Simulation summary

Task: estimate the binary-encounter-Bethe (BEB) theory on G0W0 levels//ωB97X-D3(BJ) result for gaseous C2F5Cl (name: chloropentafluoroethane) (remark: not checked against measurements).
Answer: k_ion (Maxwellian electrons, kBT = 2 eV) 4.5e-17 m³/s, k_ion (Maxwellian electrons, kBT = 3 eV) 6.3e-16 m³/s, k_ion (Maxwellian electrons, kBT = 5 eV) 6.5e-15 m³/s and k_ion (Maxwellian electrons, kBT = 10 eV) 4.9e-14 m³/s

Q: What does DFT (r2SCAN) give for a vacancy of C next to interstitial H in C (space group Fd-3m) (net spin 2 μB at charge -1 and 1 μB at charge -2)?
A: The ΔQ in the one-dimensional configuration coordinate diagram (-1/-2) is 0.40 amu^½ Å and the maximum displacement of any atom between the q = -1 and q = -2 geometries is 0.12 Å.